The etch step (*O)2SiF2 + HBr(g) → (*O)SiBrF2 + *OH (HBr breaking the Si-O back bond; once the site has reacted with 1 HF) on SiO₂(101) surface in the α-cristobalite phase with a silanol number of 4.9 OH/nm² (single silanols) (in-plane cell area of 1.63 nm²) was studied in HSE06-D3(BJ)//r2SCAN+rVV10 (remark: r2SCAN+rVV10 missed its lab check on barriers), where its activation energy from the adsorbed state equals 1.55 eV, its barrier height relative to the separated reactants equals 1.09 eV and its Ea,rev equals 0.85 eV.

Within RPBE//r2SCAN+rVV10, the reaction SiH2* → SiH* + H* (decomposition of an adsorbed fragment; the group's H moves to a surface Si atom that is bonded to its site) bridging neighbouring atoms of two dimers in one row (Si and Si) on otherwise clean Si (001)-2×1 surface with +1.5% in-plane lattice strain (surface supercell of 2.44 nm²) (remark: r2SCAN+rVV10 missed its lab check on barriers; a bare dimer is flat rather than buckled in some state; a state with two lone dangling bonds may have a lower, spin-polarized form; on this stretched face a flat dimer may be lower) is found to have an activation energy of 0.82 eV and an Ea,rev of 0.68 eV.